Calculated properties

clean (110) surface of molybdenum in comparison with amorphous Al2O3 bearing 7.2 OH per square nanometer, initial uptake of diethylzinc with no inhibitor, at 10 Pa precursor by transition-state theory on r²SCAN+rVV10 (no better than guessing on published processes) (remark: this method missed its lab check on sticking probabilities; first steps on ideal surfaces, not a film's selectivity; one patch of a glass that a learned potential made; the slab has a lower form; this approach missed its lab check on selectivity; uptake on Mo(110) may be too high) -> log10 of the uptake selectivity for Mo(110) over Al2O3 (ratio of rates) at 150 °C 0.0, log10 of the uptake selectivity for Mo(110) over Al2O3 (ratio of rates) at 250 °C 0.0, log10 of the uptake selectivity for Mo(110) over Al2O3 (ratio of rates) at 350 °C 0.1